DFT results

r²SCAN+rVV10 predicts that CoAl$_2$O$_4$ (111)/MgTiO$_3$ (01$\bar{1}$2) has an ideal work of separation of 1.62 J/m2, a shortest nearest-neighbour distance across the interface of 1.77 Å and a dipole-induced potential shift at the interface of 2.18 eV.
r²SCAN+rVV10 predicts that FeRh (100)/Ca$_4$P$_2$O (001) has a shortest nearest-neighbour distance across the interface of 2.45 Å and a dipole-induced potential shift at the interface of 2.04 eV.